r²SCAN ΔSCF on r²SCAN+rVV10 geometries gives a surface Ni atom (bonded to 4 Si, and to Cl of the adsorbate; 0.2 Å above the adsorbate-free surface's top heavy atom) beside intact adsorbed AlMeCl2 on clean NiSi(010) (Pnma setting, b the shortest axis) (coverage = 0.89/nm2) (remark: its lab check passed, but had no case like this; the thin slab distorts; the surface is metastable, as it has a lower form; its calibration, in a metal, may not carry over; at best metastable, as a reacted form is lower) a Ni 2p3/2 core-level binding energy relative to E_F (calibrated against one experimental peak) of 852.89 eV.
RPBE ΔSCF on r²SCAN+rVV10 geometries predicts that a surface Ni atom (bonded to 9 Ni, and to C of the adsorbate; 0.1 Å above the adsorbate-free surface's top heavy atom; one of 4 alike) beside the adsorbed product of the step CoCp(CO)2 → Co(C5H5)(CO)* + CO* on pristine Ni(111) (coverage = 1.20/nm2) (remark: its lab check passed, but had no case like this; its calibration, in a metal, may not carry over; the product may have lower forms; about the mean of a spin-split line) has a Ni 2p3/2 core-level binding energy relative to E_F (calibrated against one experimental peak) of 852.12 eV.
PBEsol ΔSCF on r²SCAN+rVV10 geometries predicts that a Ni atom (bonded to 4 C, and to 3 Ru of the surface) of intact adsorbed NiCp2 on pristine Ru(0001) (coverage = 0.99/nm2) (remark: its lab check passed, but had no case like this; partly dissociated, with a bond stretched by over 18%; its calibration, in a metal, may not carry over; less sure for a transition metal in a compound) has a Ni 2p3/2 core-level binding energy relative to E_F (calibrated against one experimental peak) of 852.57 eV.